Task: estimate the r²SCAN result for Al8BiAs7 in F-43m.
Answer: density 4.12 g/cc, energy above the lowest-energy combination of other phases 36 meV/atom and cohesive energy E_c 3.71 eV/atom

Task: estimate the r²SCAN+U result for NiGa2O4 in Imma.
Answer: density 6.16 g/cc and energy above the lowest-energy combination of other phases 6 meV/atom

Q: What does r²SCAN give for HfNiRh2 in P4/mmm?
A: The density is 12.86 g/cc, the energy above the lowest-energy combination of other phases is 2 meV/atom, the cohesive energy E_c is 6.18 eV/atom and the electronic density of states at the Fermi level N(E_F) is 0.75 per eV per atom.

Q: What does r²SCAN give for Al₃Fe₄ in No. 166?
A: The density is 5.73 g/cc, the energy above the lowest-energy combination of other phases is 51 meV/atom, the cohesive energy E_c is 4.39 eV/atom and the electronic density of states at the Fermi level N(E_F) is 0.56 per eV per atom.